Computed values

According to MACE-MPA-0 (machine-learned potential), BaSrTiPbO<sub>6</sub> in F-43m has a lowest Γ-point phonon frequency excluding acoustic modes (imaginary reported as negative) of -127.0 1/cm.

According to LDA, BCT-zinc(II) oxide (at p = 6 GPa) has a lowest Γ-point phonon frequency excluding acoustic modes (imaginary reported as negative) of -33.79 1/cm.

At the PET-OMat-S (machine-learned potential) level, MnFe3 in C2/m shows a lowest Γ-point phonon frequency excluding acoustic modes (imaginary reported as negative) of 113.7 1/cm.

At the LDA level, a 2D sheet of germanium monoselenide (GeSe) (uniaxial ε = +4.8% along the shortest lattice translation) shows a lowest Γ-point phonon frequency excluding acoustic modes (imaginary reported as negative) of -61.43 1/cm.

At the MACE-MPA-0+D3(BJ) (machine-learned potential) level, CuAu-ordered GaAlN2 in P-4m2 (+2% biaxial strain in the (001) plane) shows a lowest Γ-point phonon frequency excluding acoustic modes (imaginary reported as negative) of 250.4 1/cm.

At the SevenNet-l3i5 (machine-learned potential) level, Sr<sub>2</sub>LaTaO<sub>6</sub> in R-3 shows a lowest Γ-point phonon frequency excluding acoustic modes (imaginary reported as negative) of 67.60 1/cm.

According to PET-MAD-S 1.6 (machine-learned potential), Na<sub>6</sub>LiCuS<sub>4</sub> in C2/m has a lowest Γ-point phonon frequency excluding acoustic modes (imaginary reported as negative) of 30.35 1/cm.

At the MACE-MPA-0 (machine-learned potential) level, Bi2RuFeO6 in R3 shows a lowest Γ-point phonon frequency excluding acoustic modes (imaginary reported as negative) of 75.30 1/cm.

According to GFN1-xTB (tight binding), wurtzite gallium(III) phosphide (+1% axial strain along [11-20] at fixed cross-section) has a lowest Γ-point phonon frequency excluding acoustic modes (imaginary reported as negative) of 72.04 1/cm.

According to PBE, a sheet of Sn2SSe (+2.4% uniaxial strain along a shortest lattice vector) has a lowest Γ-point phonon frequency excluding acoustic modes (imaginary reported as negative) of -86.55 1/cm.

At the LDA level, PbZnTe<sub>2</sub> in P-4m2 (fixed CdZnTe<sub>2</sub> cell) shows a lowest Γ-point phonon frequency excluding acoustic modes (imaginary reported as negative) of -40.21 1/cm.

At the PET-MAD-S 1.6 (machine-learned potential) level, CdCuPF in P-6m2 shows a lowest Γ-point phonon frequency excluding acoustic modes (imaginary reported as negative) of 46.26 1/cm.